Calculated properties

rhombohedral Rh2BaSb [R-3m] / r²SCAN (remark: without LO-TO splitting) / ω_max(Γ) 208 cm⁻¹
monoclinic Sn4SSeTe2 [Pm] / rVV10 (remark: without LO-TO splitting) / ω_max(Γ) 239 cm⁻¹
monoclinic In2CdGeSbAs3 [Cm], -0.75% [010] uniaxial strain / GGA-PBEsol (remark: without LO-TO splitting) / ω_max(Γ) 248 cm⁻¹
orthorhombic ScLaS3 [Cmcm], constrained to the LaYS3 lattice / r²SCAN (remark: without LO-TO splitting) / ω_max(Γ) 306 cm⁻¹
orthorhombic V3B4 [Immm] / GGA-PBEsol (remark: without LO-TO splitting) / ω_max(Γ) 920 cm⁻¹
rhombohedral Ca3SrS4 [R-3m] / GGA-PBEsol (remark: without LO-TO splitting) / ω_max(Γ) 322 cm⁻¹
rhombohedral Ni2LiIO6 [R3] / r²SCAN (remark: without LO-TO splitting) / ω_max(Γ) 660 cm⁻¹
rhombohedral AgAuCl6 [R-3], -0.5% (0001) biaxial strain / DFT-LDA (remark: without LO-TO splitting) / ω_max(Γ) 305 cm⁻¹
trigonal Ga2In2As3Sb [P3m1], +1% (0001) biaxial strain / r²SCAN (remark: without LO-TO splitting) / ω_max(Γ) 249 cm⁻¹
tetragonal GaKS2 [I4/mcm] / r²SCAN (remark: without LO-TO splitting) / ω_max(Γ) 385 cm⁻¹
tetragonal RuRb2ClBr5 [I4mm], constrained to the Cs2RuClBr5 lattice / GGA-PBEsol (remark: without LO-TO splitting) / ω_max(Γ) 301 cm⁻¹
orthorhombic VNO2F6 [Cmmm], at a pressure of 2 GPa / HSE06+D3(BJ) (remark: without LO-TO splitting) / ω_max(Γ) 2533 cm⁻¹
tetragonal InAuPt2 [P4/mmm] / HSE (remark: without LO-TO splitting) / ω_max(Γ) 169 cm⁻¹
tetragonal Co6NbTa [P4/mmm] / MACE-MPA-0 (machine-learned potential) (remark: without LO-TO splitting) / ω_max(Γ) 240 cm⁻¹
trigonal Si6GeC5 [P31m], [1-100], [0001] shear strain component = +4.5% / HSE (remark: without LO-TO splitting) / ω_max(Γ) 836 cm⁻¹
VNb2 [P-3m1] / GGA-PBEsol (remark: without LO-TO splitting) / ω_max(Γ) 182 cm⁻¹
ScAgF4 [P4/mmm] / r²SCAN (remark: without LO-TO splitting) / ω_max(Γ) 465 cm⁻¹
orthorhombic InZr2B2 [Cmmm] / PET-MAD-S 1.6 (machine-learned potential) (remark: doubtful: it relaxed to a cell whose proportions differ from the given one's by over 8%; without LO-TO splitting) / ω_max(Γ) 996 cm⁻¹
hexagonal SrHOI [P63mc], at a pressure of 1.5 GPa / GGA-PBEsol (remark: without LO-TO splitting) / ω_max(Γ) 3558 cm⁻¹
PbSe2 [I4/mcm], +0.75% biaxial strain in the (001) plane / GFN1-xTB (tight binding) (remark: without LO-TO splitting) / ω_max(Γ) 300 cm⁻¹
orthorhombic Ge2Sb2O [Cmc21] / GGA-PBEsol (remark: without LO-TO splitting) / ω_max(Γ) 573 cm⁻¹
orthorhombic MgO2 [Cmcm] / r²SCAN (remark: without LO-TO splitting) / ω_max(Γ) 902 cm⁻¹
4H-Ag [P63/mmc], +1.2% [11-20] uniaxial strain / DFT-LDA (remark: without LO-TO splitting) / ω_max(Γ) 211 cm⁻¹
tetragonal SnBe2SiAs4 [I-4] / HSE (remark: without LO-TO splitting) / ω_max(Γ) 561 cm⁻¹